Computed values

orthorhombic Nb3Ag (Cmmm) by r²SCAN → 4d orbital population per Nb atom (occupied states) 4.3, band center ε_4d − E_F of occupied Nb states -1.82 eV, 4d orbital population per Ag atom (occupied states) 9.7, band center ε_4d − E_F of occupied Ag states -5.20 eV
Ta6PtSb (Pm-3) by r²SCAN → 5p orbital population per Sb atom (occupied states) 3.4, band center ε_5p − E_F of occupied Sb states -4.96 eV
orthorhombic W2Ir3B5 (Imm2) by r²SCAN → 5d orbital population per W atom (occupied states) 4.8, band center ε_5d − E_F of occupied W states -4.06 eV, 5d orbital population per Ir atom (occupied states) 7.8, band center ε_5d − E_F of occupied Ir states -4.14 eV, 2p orbital population per B atom (occupied states) 2.5, band center ε_2p − E_F of occupied B states -5.45 eV
CoRu2O6 (Cmmm) by r2SCAN+U → 3d orbital population per Co atom (occupied states) 7.0, band center ε_3d − E_F of occupied Co states -4.31 eV, 4d orbital population per Ru atom (occupied states) 5.7, band center ε_4d − E_F of occupied Ru states -4.24 eV, 2p orbital population per O atom (occupied states) 4.9, band center ε_2p − E_F of occupied O states -4.26 eV
Pd2InBi (Pbcm) by r²SCAN → 6s orbital population per Bi atom (occupied states) 1.8, band center ε_6s − E_F of occupied Bi states -11.04 eV, 6p orbital population per Bi atom (occupied states) 3.1, band center ε_6p − E_F of occupied Bi states -3.23 eV
monoclinic Pt4GeSi3 (Pm) by r²SCAN → 5d orbital population per Pt atom (occupied states) 8.9, band center ε_5d − E_F of occupied Pt states -4.94 eV, 4s orbital population per Ge atom (occupied states) 1.5, band center ε_4s − E_F of occupied Ge states -9.72 eV, 4p orbital population per Ge atom (occupied states) 2.8, band center ε_4p − E_F of occupied Ge states -5.00 eV
Ba5Sb2OS (P4/mmm) by r2SCAN+rVV10 → 2p orbital population per O atom (occupied states) 5.3, oxygen 2p band centre (filled states only, valence band top at zero) -2.88 eV, 3p orbital population per S atom (occupied states) 5.4, sulfur 3p band centre (filled states only, valence band top at zero) -2.37 eV
cubic HfCoCuSn (F-43m) by r²SCAN → 5d orbital population per Hf atom (occupied states) 3.4, hafnium 5d band centre (filled states only, valence band top at zero) -2.83 eV, 3d orbital population per Co atom (occupied states) 8.0, cobalt 3d band centre (filled states only, valence band top at zero) -1.77 eV, 3d orbital population per Cu atom (occupied states) 9.7, copper 3d band centre (filled states only, valence band top at zero) -3.85 eV
CaRuIrAs2 (I-4m2) by r²SCAN → 4d orbital population per Ru atom (occupied states) 7.4, band center ε_4d − E_F of occupied Ru states -2.75 eV, 5d orbital population per Ir atom (occupied states) 8.0, band center ε_5d − E_F of occupied Ir states -3.54 eV, 4s orbital population per As atom (occupied states) 1.7, band center ε_4s − E_F of occupied As states -12.23 eV
LaAgSi2 (Cmcm) by r²SCAN → 3p orbital population per Si atom (occupied states) 2.9, band center ε_3p − E_F of occupied Si states -3.47 eV
tetragonal La2CoIrN (P4/mmm) by r²SCAN → 5d orbital population per Ir atom (occupied states) 8.1, band center ε_5d − E_F of occupied Ir states -2.05 eV, 2p orbital population per N atom (occupied states) 4.1, band center ε_2p − E_F of occupied N states -4.09 eV
Y3Rh9Si2Bi3 (P-62m) by r²SCAN → 6s orbital population per Bi atom (occupied states) 1.6, band center ε_6s − E_F of occupied Bi states -11.99 eV, 6p orbital population per Bi atom (occupied states) 3.2, band center ε_6p − E_F of occupied Bi states -4.33 eV
MgFeAlCr3O8 (P1) by r2SCAN+U → 2p orbital population per O atom (occupied states) 5.1, oxygen 2p band centre (filled states only, valence band top at zero) -4.48 eV
monoclinic Pd2HfF8 (C2/m) by r²SCAN → 4d orbital population per Pd atom (occupied states) 8.3, palladium 4d band centre (filled states only, valence band top at zero) -1.43 eV, 5d orbital population per Hf atom (occupied states) 1.4, hafnium 5d band centre (filled states only, valence band top at zero) -4.65 eV, 2p orbital population per F atom (occupied states) 5.6, fluorine 2p band centre (filled states only, valence band top at zero) -3.66 eV
hexagonal DyMn6Sn6 (P6/mmm) by r²SCAN → 5d orbital population per Dy atom (occupied states) 2.4, band center ε_5d − E_F of occupied Dy states -2.56 eV, 3d orbital population per Mn atom (occupied states) 5.7, band center ε_3d − E_F of occupied Mn states -2.79 eV, 5s orbital population per Sn atom (occupied states) 1.5, band center ε_5s − E_F of occupied Sn states -7.70 eV
tetragonal zinc thioaluminate (ZnAl2S4) (I-4) by r²SCAN → 3d orbital population per Zn atom (occupied states) 10, zinc 3d band centre (filled states only, valence band top at zero) -5.81 eV, 3p orbital population per Al atom (occupied states) 1.6, 3p orbital population per S atom (occupied states) 4.9, sulfur 3p band centre (filled states only, valence band top at zero) -2.10 eV
tetragonal Ta3Nb2Pt (P4/mmm) by r²SCAN → 5d orbital population per Ta atom (occupied states) 3.9, band center ε_5d − E_F of occupied Ta states -2.17 eV, 4d orbital population per Nb atom (occupied states) 4.4, band center ε_4d − E_F of occupied Nb states -1.88 eV, 5d orbital population per Pt atom (occupied states) 8.8, band center ε_5d − E_F of occupied Pt states -4.41 eV
marokite (CaMn2O4) by r2SCAN+U → 3d orbital population per Mn atom (occupied states) 4.9, manganese 3d band centre (filled states only, valence band top at zero) -3.36 eV, 2p orbital population per O atom (occupied states) 5.2, oxygen 2p band centre (filled states only, valence band top at zero) -2.90 eV
monoclinic MgAl2(PO4)3 (Cc) by r²SCAN → 3p orbital population per Al atom (occupied states) 0.7, band center ε_3p − E_F of occupied Al states -4.63 eV, 3p orbital population per P atom (occupied states) 1.0, band center ε_3p − E_F of occupied P states -5.07 eV, 2p orbital population per O atom (occupied states) 5.1, band center ε_2p − E_F of occupied O states -2.74 eV
tetragonal Sr2ZnGa4Ge3 (P-4m2) by r²SCAN → 3d orbital population per Zn atom (occupied states) 10, band center ε_3d − E_F of occupied Zn states -7.59 eV, 4s orbital population per Ga atom (occupied states) 1.3, band center ε_4s − E_F of occupied Ga states -6.52 eV, 4p orbital population per Ga atom (occupied states) 2.3, band center ε_4p − E_F of occupied Ga states -3.77 eV
monoclinic Pd8AsS2 (C2/m) by r²SCAN → 3p orbital population per S atom (occupied states) 4.3, band center ε_3p − E_F of occupied S states -5.94 eV
trigonal BaCu3GaS4 (P3_221) by r²SCAN → 4p orbital population per Ga atom (occupied states) 1.7, 3p orbital population per S atom (occupied states) 5.0, sulfur 3p band centre (filled states only, valence band top at zero) -3.77 eV
orthorhombic LaY3B24 (Pmmm) by r²SCAN → 2p orbital population per B atom (occupied states) 2.5, band center ε_2p − E_F of occupied B states -6.14 eV
tetragonal CoRuSe2 (P-4m2) by r2SCAN+rVV10 → 3d orbital population per Co atom (occupied states) 7.9, band center ε_3d − E_F of occupied Co states -1.97 eV, 4d orbital population per Ru atom (occupied states) 7.2, band center ε_4d − E_F of occupied Ru states -3.34 eV, 4p orbital population per Se atom (occupied states) 4.2, band center ε_4p − E_F of occupied Se states -5.12 eV
monoclinic Ba2Pt2Sb (C2/c) by r2SCAN+rVV10 → 5p orbital population per Sb atom (occupied states) 4.1, band center ε_5p − E_F of occupied Sb states -2.95 eV
orthorhombic Ir5In3 (Cmmm) by r²SCAN → 5d orbital population per Ir atom (occupied states) 8.0, band center ε_5d − E_F of occupied Ir states -2.52 eV, 5s orbital population per In atom (occupied states) 1.0, band center ε_5s − E_F of occupied In states -6.98 eV, 5p orbital population per In atom (occupied states) 2.1, band center ε_5p − E_F of occupied In states -4.43 eV
YTiAsO (P4/nmm) by r²SCAN → 4d orbital population per Y atom (occupied states) 1.4, band center ε_4d − E_F of occupied Y states -4.61 eV, 3d orbital population per Ti atom (occupied states) 3.0, band center ε_3d − E_F of occupied Ti states -1.72 eV, 4s orbital population per As atom (occupied states) 1.6, band center ε_4s − E_F of occupied As states -11.39 eV
NbCoB3 (Cmcm) by r²SCAN → 4d orbital population per Nb atom (occupied states) 4.1, band center ε_4d − E_F of occupied Nb states -4.67 eV, 3d orbital population per Co atom (occupied states) 7.8, band center ε_3d − E_F of occupied Co states -2.39 eV, 2p orbital population per B atom (occupied states) 2.5, band center ε_2p − E_F of occupied B states -5.84 eV
monoclinic Mn(NH3)2F2 (C2/m) by r2SCAN+U+rVV10 → 3d orbital population per Mn atom (occupied states) 5.2, manganese 3d band centre (filled states only, valence band top at zero) -2.46 eV, 2p orbital population per N atom (occupied states) 4.4, nitrogen 2p band centre (filled states only, valence band top at zero) -6.14 eV, 1s orbital population per H atom (occupied states) 0.4, hydrogen 1s band centre (filled states only, valence band top at zero) -7.70 eV
BaPbO3 (Imma) by r²SCAN → 2p orbital population per O atom (occupied states) 5.1, oxygen 2p band centre (filled states only, valence band top at zero) -1.41 eV
Tl2MnBr4 (P21/m) by r2SCAN+U+rVV10 → 6s orbital population per Tl atom (occupied states) 2.0, thallium 6s band centre (filled states only, valence band top at zero) -3.47 eV, 6p orbital population per Tl atom (occupied states) 0.8, 3d orbital population per Mn atom (occupied states) 5.2, manganese 3d band centre (filled states only, valence band top at zero) -2.94 eV, 4p orbital population per Br atom (occupied states) 5.5
tetragonal Ba2LaAg3O6 (P4/mmm) by r²SCAN → 4d orbital population per Ag atom (occupied states) 9.4, band center ε_4d − E_F of occupied Ag states -4.05 eV, 5p orbital population per Ba atom (occupied states) 5.9, band center ε_5p − E_F of occupied Ba states -12.50 eV, 5d orbital population per La atom (occupied states) 1.2, band center ε_5d − E_F of occupied La states -3.93 eV